r2SCAN+SOC gives neutral Va_{Si} in MoTi₃Si₂C₆ in C2 (36-atom host supercell) (remark: doubtful: the average over energy may be far from the value at the Fermi level itself, and can even change the other way) a density of states N(E) averaged over approximately E_F ± 0.4 eV of 0.280 states/eV per atom.
revTPSS gives Ga_{Ge} in MoWGeSi₃ in Cm (25% Ga doping) a density of states N(E) averaged over approximately E_F ± 0.4 eV of 0.220 states/eV per atom.
GGA-PBEsol gives Hg₂Cd₄Se₅S in P3m1 a bulk modulus B of 53 GPa.
rev-vdW-DF2 gives Hf₂MgN₃I in P4/mmm a density of states N(E) averaged over approximately E_F ± 0.4 eV of 0.205 states/eV per atom.